| formula | space group | functional | average volume per atom [Å³/atom] |
|---|---|---|---|
| Hf<sub>2</sub>TaTe<sub>6</sub> | #12 | rVV10 | 31 |
| indium gallium aluminum phosphide InGaAl₄P₆ | P1 | r2SCAN | 21 |
| Ru<sub>2</sub>Co<sub>4</sub>NiPtAl<sub>8</sub> | #139 | PBEsol | 12 |
| Cd<sub>5</sub>Se<sub>2</sub>Te<sub>3</sub> | #44 | PBEsol | 32 |
| In<sub>2</sub>Al<sub>2</sub>P<sub>3</sub>As | #8 | PET-MAD-S 1.6 (machine-learned potential) | 24 |
| CaYPS | #160 | r2SCAN+rVV10 | 23 |
| CuAgGe2P2S2 | Pm | PBEsol | 20 |
| CaTi2Ga4 | I4/mmm | r2SCAN | 18 |
| PbSiC<sub>2</sub> | #38 | r2SCAN | 16 |
| Na2Li2MgZnTe4 | Cm | PBE0 | 27 |
| Pt<sub>2</sub>ZnAu | #15 | r2SCAN | 15 |
| TeSO<sub>4</sub> | #46 | PBEsol | 15 |
| Pb2STe | R3m | PBEsol | 30 |
| Sn3CuO4 | Amm2 | LDA | 16 |
| AuAg | Imma | EAM (force field) | 17 |
| SnTiNb<sub>2</sub>S<sub>8</sub> | #5 | HSE06+D3(BJ) | 19 |
| Ag<sub>5</sub>Sn | #155 | PET-MAD-S 1.6 (machine-learned potential) | 18 |
| Ga2AlAsTe3 | Cm | PBEsol | 28 |
| Zn₄SSePoTe | I-4 | PBEsol | 25 |
| Hf<sub>6</sub>C<sub>3</sub>O<sub>2</sub> | #12 | HSE06 | 13 |
| CSi<sub>3</sub> | #115 | r2SCAN | 15 |
| La<sub>4</sub>PdSeSO | #2 | MACE-MPA-0 (machine-learned potential) | 25 |
| WMo | #38 | PBEsol | 16 |
| Ba<sub>6</sub>MoWO<sub>12</sub> | #148 | PET-MAD-S 1.6+D3(BJ) (machine-learned potential) | 18 |